DFT results

Q: What does r²SCAN give for the (100) surface of CaCr2Al10 (P4/nmm) (ending in half a plane of Al over Ca2Cr2Al2, 4 Al, 4 Al, CrAl, CrAl, 4 Al, 4 Al, Ca2Cr2Al2, 4 Al and 4 Al)?
A: The WF is 3.96 eV.